Calculated properties

Calculations on zinc aluminum sulfide (ZnAl<sub>2</sub>S<sub>4</sub>) in I-42m with r²SCAN yield an electronic permittivity by r2SCAN of 4.75.
Calculations on BrIrTe in C2/m with r²SCAN yield an electronic permittivity by r2SCAN of 8.98.
With r²SCAN, we obtain for LiOCN in R3m an electronic permittivity by r2SCAN of 2.45.
Calculations on BiCl<sub>12</sub>Cs<sub>4</sub>Sb in R-3m with r²SCAN yield an electronic permittivity by r2SCAN of 4.34.
With r²SCAN, we obtain for ZnSc2S4 in Fd-3m an electronic permittivity by r2SCAN of 6.80.
With r²SCAN, we obtain for Ca3PCl3 in Pm-3m an electronic permittivity by r2SCAN of 4.07.
Calculations on BNaO<sub>8</sub>S<sub>2</sub> in I-4 with r²SCAN yield an electronic permittivity by r2SCAN of 2.40.
With r²SCAN, we obtain for AlO<sub>8</sub>RbTe<sub>2</sub> in C2/m an electronic permittivity by r2SCAN of 2.77.
Calculations on As<sub>2</sub>CsNaO<sub>6</sub> in C2 with r²SCAN yield an electronic permittivity by r2SCAN of 2.41.
Calculations on O<sub>11</sub>S<sub>2</sub>TeZn<sub>3</sub> in P1 with r²SCAN yield an electronic permittivity by r2SCAN of 2.81.
With r²SCAN, we obtain for ZnGeF6 in R-3 an electronic permittivity by r2SCAN of 2.16.
Calculations on defect chalcopyrite cadmium gallium sulfide with r²SCAN yield an electronic permittivity by r2SCAN of 5.35. When it is measured, the electronic permittivity is 6.2 (along c, 300 K).
With r²SCAN, we obtain for BaCd2P2 in P-3m1 an electronic permittivity by r2SCAN of 10.13.
Calculations on Rb2AgAs in Cmcm with r²SCAN yield an electronic permittivity by r2SCAN of 5.96.
With r²SCAN, we obtain for HN<sub>3</sub>OSi<sub>3</sub> in Cc an electronic permittivity by r2SCAN of 3.06.
With r²SCAN, we obtain for NeSrTa2O6 in P4/mmm an electronic permittivity by r2SCAN of 4.76.
With r²SCAN, we obtain for AgK<sub>2</sub>P in Cmcm an electronic permittivity by r2SCAN of 5.96.
Calculations on CsHO<sub>3</sub>S in R3m with r²SCAN yield an electronic permittivity by r2SCAN of 2.40.
With r²SCAN, we obtain for F<sub>8</sub>InPa in P-4 an electronic permittivity by r2SCAN of 2.97.
Calculations on Ruddlesden-Popper Ba<sub>2</sub>S<sub>4</sub>Zr with r²SCAN yield an electronic permittivity by r2SCAN of 6.38.
With r²SCAN, we obtain for AlBCu<sub>2</sub>S<sub>4</sub> in Pmn2<sub>1</sub> an electronic permittivity by r2SCAN of 6.68.
With r²SCAN, we obtain for Li2HgGeSe4 in Pc, no. 7 an electronic permittivity by r2SCAN of 5.92.
With r²SCAN, we obtain for stannite Cu2ZnGeS4 in I-42m an electronic permittivity by r2SCAN of 8.12. When Cu2ZnGeS4 (phase not stated) is measured, the electronic permittivity is 6.3 (Sellmeier extrapolation to infinite wavelength, spectroscopic ellipsometry).
With r²SCAN, we obtain for LiSnF3 in R3m an electronic permittivity by r2SCAN of 2.99.
With r²SCAN, we obtain for AsCaHMg in P4/nmm an electronic permittivity by r2SCAN of 7.41.
Calculations on lithium zinc orthosilicate (Li<sub>2</sub>ZnSiO<sub>4</sub>) in I-4 with r²SCAN yield an electronic permittivity by r2SCAN of 2.86.
Calculations on RbGaH2 in Pnma with r²SCAN yield an electronic permittivity by r2SCAN of 4.75.
Calculations on MgZnSe2 in I-42d with r²SCAN yield an electronic permittivity by r2SCAN of 5.18.
Calculations on BaCu<sub>2</sub>HfSe<sub>4</sub> in C2/m with r²SCAN yield an electronic permittivity by r2SCAN of 9.32.
Calculations on ClNeO<sub>4</sub>Rb in P6<sub>3</sub>mc with r²SCAN yield an electronic permittivity by r2SCAN of 1.98.
Calculations on w-boron nitride in P6<sub>3</sub>mc with r²SCAN yield an electronic permittivity by r2SCAN of 4.46. Experiment gives BN (phase not stated) an electronic permittivity of 4.5.
Calculations on La<sub>2</sub>O<sub>8</sub>SbTa in P2 with r²SCAN yield an electronic permittivity by r2SCAN of 4.19.